Formula; Symmetry; System; Method; Remark; ΔE_sub [eV]
tetragonal Pd3Se4; I4_1/amd; Cl_Se center, 1 in 16; PBEsol; -; 0.11
hexagonal zinc telluride; P6_422; Fe_Zn center, 1 in 12; HSE06; -; 0.48
tetragonal Cu2ZnGeTe4; I-4; Zr_Zn center, 1 in 4; PET-OMat-S (machine-learned potential); -; 0.14
Th3P4-type La3Se4; -; Zr_La center, 1 in 12; r2SCAN+SOC; -; 2.35
monoclinic Nb4IrPd3Si4; Pm; Al_Si center (site 4 of 4), 1 in 8; r2SCAN; -; 0.61
P2WO8; P-1; H substituting for O (site 4 of 6), 1 in 32; optB88-vdW; doubtful: it includes the strain energy of another functional's geometry; 4.79
anti-Ruddlesden–Popper Ca4Bi2O; -; As_Bi center, 1 in 10; r2SCAN; -; -0.69
orthorhombic Hf2Ni2AlSb; Fdd2; Sc_Hf center, 1 in 8; PET-MAD-S 1.6 (machine-learned potential); -; -0.36
Ta2Nb3Ru5; P2/m; Ti substituting for Ta, 1 in 6; r2SCAN; -; -0.56
tetragonal ScZrP2; P4/mmm; Sb_P center (next to 2 Sc and 4 Zr), 1 in 16; r2SCAN; -; 2.04
orthorhombic In3Ga3As4Sb2; Pmm2; Sn_Sb center (next to 4 In), 1 in 4; r2SCAN; doubtful; 0.68
tetragonal Sc2RuZn4; P4/nmm; Cd_Zn center, 1 in 16; SevenNet-0 (machine-learned potential); -; 0.45
Mg5YPt; Cmcm; Zn substituting for Pt, 1 in 6; SOGGA11; doubtful: it includes the strain energy of another functional's geometry; 2.28
rhombohedral Ga2Al3N3P2; R3m; Ge_P center (next to 1 Al and 3 Ga), 1 in 8; PBEsol; -; 1.34
HfTi2In; P4/mmm; Zn substituting for In, 1 in 8; OFR2; doubtful: it includes the strain energy of another functional's geometry; 0.33
monoclinic Ca3Ag2Zn; C2/m; Li_Ag center, 1 in 8; PBEsol; -; 0.51
rhombohedral Ag5Al3; R3m; Li_Ag center (site 4 of 5), 1 in 20; PBEsol; -; -0.39
tetragonal SrCoGa5; P4/mmm; Ba_Sr center, 1 in 4; r2SCAN+SOC; -; 0.90
orthorhombic CuSbSnS4; Imma; Ti_Sn center, 1 in 4; r2SCAN; -; -3.27
stannite-type Cu2HgSnTe4; -; Zn_Cu center, 1 in 8; PET-OMAD-S (machine-learned potential); -; -0.39
Al3B5P5As3; P3m1; Se substituting for P (site 1 of 5), 1 in 15; r2SCAN+D4; doubtful: the cells may differ in a second way, such as a distortion that only some of them made, so their differences needn't come from the stated change; 1.39
TiVPt3Si5; P3m1; Ag substituting for Pt (site 3 of 3), 1 in 9; r2SCAN; -; 2.68
tetragonal Cs3MnH5; I4/mcm; Ba_Cs center (8-fold site), 1 in 12; PBEsol; -; -0.69
orthorhombic ordered In0.4Al0.6As0.6Sb0.4; Imm2; Te_Sb center (next to 4 Al), 1 in 10; r2SCAN; doubtful; 0.31
tetragonal STO; I4/mcm; N_O center (6-fold site), 1 in 24; vdW-DF-cx; doubtful: it includes the strain energy of another functional's geometry; 5.01
MgYSc4; P4/mmm; La substituting for Y, 1 in 4; PBEsol; -; 0.07
TaWS2Se2; -; Sb substituting for Se (next to 1 Ta and 2 W) in a sheet, 1 in 12; PBEsol; -; 1.79
tetragonal ordered KNaSe0.5Te0.5; P4mm; Ag_Na center, 1 in 8; r2SCAN+D4+SOC; -; 1.51
Sn5S8Se2; P-3m1; Cl substituting for S (site 3 of 4), 1 in 24; MACE-MPA-0+D3(BJ) (machine-learned potential); -; -0.31
HfZr2Ti5N4; Pmm2; Sn substituting for Ti (site 4 of 4), 1 in 15; r2SCAN+SOC; -; 3.47
monoclinic Na2SrThTe4; P2/m; Cl_Te center (next to 3 Na, 1 Sr and 2 Th), 1 in 16; r2SCAN+D3(BJ)-ATM; doubtful: it includes the strain energy of another functional's geometry; -0.46
hexagonal Zr2Co12P7; P-6; Nb_Zr center (18-fold site), 1 in 4; r2SCAN+rVV10; doubtful: it includes the strain energy of another functional's geometry; 1.42